Relaxed structures from a DFT study of cyclo[CCCH2CHCCHCHCH] adsorbed on Rh(100)

They can include metastable forms and reference structures, such as a clean host or a free molecule. Learned potentials proposed many of the starting structures, and made any amorphous part.

A slab (C8H6Rh80), relaxed in rev-vdW-DF2 with the first 48 atoms held:
94
Lattice="10.7803 0 0 0 10.7803 0 0 0 25" pbc="T T F"
Rh 0 0 6
Rh 2.695 0 6
Rh 5.39 0 6
Rh 8.085 0 6
Rh 0 2.695 6
Rh 2.695 2.695 6
Rh 5.39 2.695 6
Rh 8.085 2.695 6
Rh 0 5.39 6
Rh 2.695 5.39 6
Rh 5.39 5.39 6
Rh 8.085 5.39 6
Rh 0 8.085 6
Rh 2.695 8.085 6
Rh 5.39 8.085 6
Rh 8.085 8.085 6
Rh 1.347 1.347 7.906
Rh 4.043 1.347 7.906
Rh 6.738 1.347 7.906
Rh 9.433 1.347 7.906
Rh 1.347 4.043 7.906
Rh 4.043 4.043 7.906
Rh 6.738 4.043 7.906
Rh 9.433 4.043 7.906
Rh 1.347 6.738 7.906
Rh 4.043 6.738 7.906
Rh 6.738 6.738 7.906
Rh 9.433 6.738 7.906
Rh 1.347 9.433 7.906
Rh 4.043 9.433 7.906
Rh 6.738 9.433 7.906
Rh 9.433 9.433 7.906
Rh 0 0 9.811
Rh 2.695 0 9.811
Rh 5.39 0 9.811
Rh 8.085 0 9.811
Rh 0 2.695 9.811
Rh 2.695 2.695 9.811
Rh 5.39 2.695 9.811
Rh 8.085 2.695 9.811
Rh 0 5.39 9.811
Rh 2.695 5.39 9.811
Rh 5.39 5.39 9.811
Rh 8.085 5.39 9.811
Rh 0 8.085 9.811
Rh 2.695 8.085 9.811
Rh 5.39 8.085 9.811
Rh 8.085 8.085 9.811
Rh 1.342 1.339 11.731
Rh 4.045 1.34 11.715
Rh 6.734 1.341 11.718
Rh 9.44 1.339 11.73
Rh 4.056 4.049 11.716
Rh 6.748 4.048 11.726
Rh 9.434 4.037 11.746
Rh 1.358 4.054 11.721
Rh 1.34 6.741 11.732
Rh 4.04 6.741 11.718
Rh 6.741 6.738 11.73
Rh 9.428 6.736 11.744
Rh 4.033 9.428 11.717
Rh 6.738 9.422 11.729
Rh 1.328 9.438 11.751
Rh 9.433 9.44 11.759
Rh 2.757 2.695 13.52
Rh 5.379 2.696 13.532
Rh 2.707 5.403 13.547
Rh 5.379 5.402 13.549
Rh 5.382 8.079 13.549
Rh 5.37 10.763 13.535
Rh 0.128 2.708 13.639
Rh 0.001 8.073 13.565
Rh 2.691 8.086 13.552
Rh 8.072 8.076 13.563
Rh 2.698 10.777 13.553
Rh 8.039 10.758 13.638
Rh 10.747 0.026 13.68
Rh 8.073 2.683 13.698
Rh 8.052 5.376 13.666
Rh 10.77 5.423 13.667
C 8.687 4.101 15.132
C 10.098 4.073 15.055
C 8.431 1.192 15.181
C 9.81 0.859 15.569
C 7.486 2.151 15.68
C 0.266 3.191 15.703
C 0.127 1.764 15.812
H 6.434 1.851 15.788
H 1.216 3.603 16.057
H 9.88 10.705 16.148
H 1.013 1.271 16.228
C 7.938 3.476 16.31
H 7.055 4.064 16.594
H 8.588 3.353 17.196

A slab (C8H6Rh80), relaxed in rev-vdW-DF2 with the first 48 atoms held:
94
Lattice="10.7803 0 0 0 10.7803 0 0 0 25" pbc="T T F"
Rh 0 0 6
Rh 2.695 0 6
Rh 5.39 0 6
Rh 8.085 0 6
Rh 0 2.695 6
Rh 2.695 2.695 6
Rh 5.39 2.695 6
Rh 8.085 2.695 6
Rh 0 5.39 6
Rh 2.695 5.39 6
Rh 5.39 5.39 6
Rh 8.085 5.39 6
Rh 0 8.085 6
Rh 2.695 8.085 6
Rh 5.39 8.085 6
Rh 8.085 8.085 6
Rh 1.347 1.347 7.906
Rh 4.043 1.347 7.906
Rh 6.738 1.347 7.906
Rh 9.433 1.347 7.906
Rh 1.347 4.043 7.906
Rh 4.043 4.043 7.906
Rh 6.738 4.043 7.906
Rh 9.433 4.043 7.906
Rh 1.347 6.738 7.906
Rh 4.043 6.738 7.906
Rh 6.738 6.738 7.906
Rh 9.433 6.738 7.906
Rh 1.347 9.433 7.906
Rh 4.043 9.433 7.906
Rh 6.738 9.433 7.906
Rh 9.433 9.433 7.906
Rh 0 0 9.811
Rh 2.695 0 9.811
Rh 5.39 0 9.811
Rh 8.085 0 9.811
Rh 0 2.695 9.811
Rh 2.695 2.695 9.811
Rh 5.39 2.695 9.811
Rh 8.085 2.695 9.811
Rh 0 5.39 9.811
Rh 2.695 5.39 9.811
Rh 5.39 5.39 9.811
Rh 8.085 5.39 9.811
Rh 0 8.085 9.811
Rh 2.695 8.085 9.811
Rh 5.39 8.085 9.811
Rh 8.085 8.085 9.811
Rh 4.036 1.346 11.725
Rh 6.746 1.335 11.72
Rh 9.442 1.345 11.73
Rh 1.354 1.353 11.74
Rh 1.341 4.039 11.739
Rh 4.02 4.063 11.716
Rh 6.753 4.059 11.695
Rh 1.343 6.731 11.729
Rh 6.737 6.728 11.749
Rh 9.418 6.717 11.743
Rh 4.036 6.751 11.725
Rh 1.353 9.437 11.724
Rh 4.05 9.446 11.742
Rh 6.733 9.43 11.737
Rh 9.43 9.423 11.723
Rh 9.422 4.035 11.76
Rh 10.775 8.079 13.549
Rh 8.11 10.718 13.549
Rh 0.036 2.685 13.562
Rh 5.459 2.703 13.557
Rh 2.644 5.411 13.563
Rh 10.765 5.392 13.561
Rh 5.33 5.481 13.641
Rh 2.687 8.096 13.55
Rh 5.383 8.115 13.556
Rh 8.087 8.071 13.556
Rh 0.009 10.768 13.551
Rh 2.694 10.771 13.558
Rh 5.41 0.052 13.671
Rh 8.161 2.604 13.684
Rh 2.716 2.697 13.668
Rh 8.02 5.322 13.696
C 6.719 2.2 15.082
C 4.831 4.144 15.084
C 4.092 2.957 15.151
C 5.79 1.143 15.518
C 7.266 4.627 15.646
C 7.581 3.189 15.663
C 5.838 4.99 15.655
C 4.517 1.838 16.123
H 6.186 0.332 16.158
H 3.713 1.096 16.241
H 7.898 5.243 16.299
H 5.534 5.798 16.331
H 8.314 2.862 16.414
H 4.752 2.254 17.123

A slab (C8H6Rh80), relaxed in rev-vdW-DF2 with the first 48 atoms held:
94
Lattice="10.7803 0 0 0 10.7803 0 0 0 25" pbc="T T F"
Rh 0 0 6
Rh 2.695 0 6
Rh 5.39 0 6
Rh 8.085 0 6
Rh 0 2.695 6
Rh 2.695 2.695 6
Rh 5.39 2.695 6
Rh 8.085 2.695 6
Rh 0 5.39 6
Rh 2.695 5.39 6
Rh 5.39 5.39 6
Rh 8.085 5.39 6
Rh 0 8.085 6
Rh 2.695 8.085 6
Rh 5.39 8.085 6
Rh 8.085 8.085 6
Rh 1.347 1.347 7.906
Rh 4.043 1.347 7.906
Rh 6.738 1.347 7.906
Rh 9.433 1.347 7.906
Rh 1.347 4.043 7.906
Rh 4.043 4.043 7.906
Rh 6.738 4.043 7.906
Rh 9.433 4.043 7.906
Rh 1.347 6.738 7.906
Rh 4.043 6.738 7.906
Rh 6.738 6.738 7.906
Rh 9.433 6.738 7.906
Rh 1.347 9.433 7.906
Rh 4.043 9.433 7.906
Rh 6.738 9.433 7.906
Rh 9.433 9.433 7.906
Rh 0 0 9.811
Rh 2.695 0 9.811
Rh 5.39 0 9.811
Rh 8.085 0 9.811
Rh 0 2.695 9.811
Rh 2.695 2.695 9.811
Rh 5.39 2.695 9.811
Rh 8.085 2.695 9.811
Rh 0 5.39 9.811
Rh 2.695 5.39 9.811
Rh 5.39 5.39 9.811
Rh 8.085 5.39 9.811
Rh 0 8.085 9.811
Rh 2.695 8.085 9.811
Rh 5.39 8.085 9.811
Rh 8.085 8.085 9.811
Rh 4.033 1.342 11.726
Rh 6.724 1.341 11.716
Rh 9.422 1.336 11.721
Rh 1.346 1.353 11.745
Rh 4.046 4.049 11.718
Rh 1.341 4.052 11.73
Rh 6.736 4.05 11.715
Rh 9.438 4.051 11.731
Rh 4.042 6.749 11.729
Rh 6.748 6.742 11.717
Rh 1.352 9.435 11.745
Rh 4.04 9.433 11.73
Rh 6.74 9.43 11.718
Rh 9.441 9.43 11.732
Rh 1.348 6.731 11.759
Rh 9.453 6.732 11.752
Rh 5.401 2.694 13.532
Rh 8.023 2.696 13.52
Rh 5.411 5.408 13.535
Rh 5.398 8.091 13.549
Rh 5.402 10.769 13.549
Rh 8.074 10.768 13.547
Rh 10.653 2.682 13.636
Rh 2.743 5.413 13.637
Rh 8.082 5.394 13.553
Rh -0.001 8.097 13.566
Rh 2.709 8.095 13.563
Rh 8.09 8.085 13.552
Rh 2.728 0.014 13.666
Rh 2.705 2.705 13.695
Rh 0.034 5.364 13.682
Rh 0.01 10.749 13.668
C 0.682 1.321 15.055
C 2.092 1.29 15.132
C 2.357 4.197 15.178
C 0.98 4.536 15.569
C 10.515 2.209 15.7
C 3.3 3.236 15.676
H 4.353 3.533 15.782
C 10.659 3.636 15.807
H 9.564 1.799 16.055
H 9.774 4.131 16.224
H 0.915 5.469 16.151
C 2.846 1.913 16.308
H 3.729 1.323 16.59
H 2.199 2.038 17.196

A slab (C8H6Rh80), relaxed in rev-vdW-DF2 with the first 48 atoms held:
94
Lattice="10.7803 0 0 0 10.7803 0 0 0 25" pbc="T T F"
Rh 0 0 6
Rh 2.695 0 6
Rh 5.39 0 6
Rh 8.085 0 6
Rh 0 2.695 6
Rh 2.695 2.695 6
Rh 5.39 2.695 6
Rh 8.085 2.695 6
Rh 0 5.39 6
Rh 2.695 5.39 6
Rh 5.39 5.39 6
Rh 8.085 5.39 6
Rh 0 8.085 6
Rh 2.695 8.085 6
Rh 5.39 8.085 6
Rh 8.085 8.085 6
Rh 1.347 1.347 7.906
Rh 4.043 1.347 7.906
Rh 6.738 1.347 7.906
Rh 9.433 1.347 7.906
Rh 1.347 4.043 7.906
Rh 4.043 4.043 7.906
Rh 6.738 4.043 7.906
Rh 9.433 4.043 7.906
Rh 1.347 6.738 7.906
Rh 4.043 6.738 7.906
Rh 6.738 6.738 7.906
Rh 9.433 6.738 7.906
Rh 1.347 9.433 7.906
Rh 4.043 9.433 7.906
Rh 6.738 9.433 7.906
Rh 9.433 9.433 7.906
Rh 0 0 9.811
Rh 2.695 0 9.811
Rh 5.39 0 9.811
Rh 8.085 0 9.811
Rh 0 2.695 9.811
Rh 2.695 2.695 9.811
Rh 5.39 2.695 9.811
Rh 8.085 2.695 9.811
Rh 0 5.39 9.811
Rh 2.695 5.39 9.811
Rh 5.39 5.39 9.811
Rh 8.085 5.39 9.811
Rh 0 8.085 9.811
Rh 2.695 8.085 9.811
Rh 5.39 8.085 9.811
Rh 8.085 8.085 9.811
Rh 1.345 1.345 11.718
Rh 6.745 1.35 11.715
Rh 9.437 1.338 11.717
Rh 4.036 1.362 11.717
Rh 1.347 4.045 11.73
Rh 6.745 4.039 11.718
Rh 9.444 4.043 11.729
Rh 4.037 4.053 11.726
Rh 1.35 6.733 11.745
Rh 4.048 6.739 11.745
Rh 6.747 6.745 11.73
Rh 1.344 9.425 11.732
Rh 4.031 9.443 11.721
Rh 6.746 9.428 11.731
Rh 9.426 6.738 11.759
Rh 9.427 9.413 11.752
Rh 2.683 0.012 13.547
Rh 5.391 0.063 13.52
Rh 0.006 2.687 13.549
Rh 2.684 2.684 13.55
Rh 5.389 2.685 13.532
Rh 8.103 2.675 13.535
Rh 8.089 0.003 13.553
Rh 8.108 5.343 13.637
Rh 0.01 5.376 13.563
Rh 0.012 8.086 13.566
Rh 5.377 8.213 13.637
Rh 0 10.776 13.552
Rh 2.709 5.358 13.667
Rh 5.401 5.38 13.697
Rh 2.663 8.075 13.667
Rh 8.059 8.052 13.681
C 3.985 5.994 15.132
C 4.015 7.405 15.055
C 6.893 5.735 15.178
C 7.228 7.113 15.568
C 5.934 4.79 15.678
C 4.899 8.353 15.7
H 6.232 3.738 15.785
C 6.326 8.213 15.808
H 8.162 7.18 16.148
H 4.487 9.304 16.053
H 6.819 9.098 16.224
C 4.61 5.243 16.309
H 4.02 4.359 16.59
H 4.732 5.889 17.198

A slab (C8H6Rh80), relaxed in rev-vdW-DF2 with the first 48 atoms held:
94
Lattice="10.7803 0 0 0 10.7803 0 0 0 25" pbc="T T F"
Rh 0 0 6
Rh 2.695 0 6
Rh 5.39 0 6
Rh 8.085 0 6
Rh 0 2.695 6
Rh 2.695 2.695 6
Rh 5.39 2.695 6
Rh 8.085 2.695 6
Rh 0 5.39 6
Rh 2.695 5.39 6
Rh 5.39 5.39 6
Rh 8.085 5.39 6
Rh 0 8.085 6
Rh 2.695 8.085 6
Rh 5.39 8.085 6
Rh 8.085 8.085 6
Rh 1.347 1.347 7.906
Rh 4.043 1.347 7.906
Rh 6.738 1.347 7.906
Rh 9.433 1.347 7.906
Rh 1.347 4.043 7.906
Rh 4.043 4.043 7.906
Rh 6.738 4.043 7.906
Rh 9.433 4.043 7.906
Rh 1.347 6.738 7.906
Rh 4.043 6.738 7.906
Rh 6.738 6.738 7.906
Rh 9.433 6.738 7.906
Rh 1.347 9.433 7.906
Rh 4.043 9.433 7.906
Rh 6.738 9.433 7.906
Rh 9.433 9.433 7.906
Rh 0 0 9.811
Rh 2.695 0 9.811
Rh 5.39 0 9.811
Rh 8.085 0 9.811
Rh 0 2.695 9.811
Rh 2.695 2.695 9.811
Rh 5.39 2.695 9.811
Rh 8.085 2.695 9.811
Rh 0 5.39 9.811
Rh 2.695 5.39 9.811
Rh 5.39 5.39 9.811
Rh 8.085 5.39 9.811
Rh 0 8.085 9.811
Rh 2.695 8.085 9.811
Rh 5.39 8.085 9.811
Rh 8.085 8.085 9.811
Rh 4.042 1.339 11.723
Rh 6.738 1.335 11.723
Rh 1.35 1.352 11.726
Rh 9.425 1.353 11.72
Rh 1.333 4.049 11.738
Rh 9.43 4.045 11.728
Rh 4.032 4.054 11.726
Rh 6.74 4.053 11.728
Rh 1.361 6.733 11.725
Rh 6.735 6.746 11.741
Rh 9.422 6.734 11.72
Rh 1.366 9.45 11.706
Rh 9.418 9.445 11.724
Rh 4.031 6.752 11.755
Rh 4.044 9.414 11.752
Rh 6.753 9.41 11.757
Rh 2.709 0.024 13.546
Rh 2.692 2.691 13.544
Rh 5.386 2.694 13.546
Rh 8.076 2.691 13.545
Rh 5.387 0.002 13.553
Rh 8.058 0.028 13.561
Rh 10.748 0.03 13.607
Rh 10.775 2.676 13.551
Rh 2.712 5.359 13.563
Rh 5.385 5.384 13.552
Rh 8.054 5.364 13.561
Rh 0.116 8.072 13.578
Rh 5.412 8.08 13.579
Rh 10.737 5.356 13.668
Rh 8.118 8.071 13.737
Rh 2.741 8.107 13.816
C 1.31 7.357 15.078
C 9.517 8.532 15.105
C 10.511 9.525 15.127
C 0.691 6.106 15.5
C 10.014 6.073 15.643
C 9.12 7.255 15.632
C 1.879 8.463 15.79
H 1.256 5.393 16.118
C 0.875 9.563 16.144
H 9.628 5.231 16.227
H 1.341 10.562 16.175
H 8.28 7.199 16.336
H 2.645 8.266 16.555
H 0.492 9.355 17.164
